Calculated properties

PBEsol ΔSCF on r2SCAN+rVV10 geometries gives a C atom (bonded to 3 H and N; one of 8 alike) of intact adsorbed Zr(NMe2)4 on amorphous HfO₂ surface at a coverage of 6.7 OH per nm² (surface coverage 0.84 nm⁻²) (remark: not checked against measurements; one small patch, and a learned potential made the glass; at best metastable, as a reacted form is lower; a bond of the surface opens) a C 1s BE shift relative to the average over 8 C atoms with 3 H and one N neighbor in free Zr(NMe2)4 molecules of -0.57 eV.